## FNa2O3Sb in I4mm
PBEsol+D3 results
lowest zone-centre optic mode frequency (negative when imaginary): 41.74 cm-1

## PtTa5 in C2/m
PET-MAD-S 1.6 (machine-learned potential) results
remark: without LO-TO splitting
maximum zone-center phonon frequency (no LO-TO splitting): 175 cm-1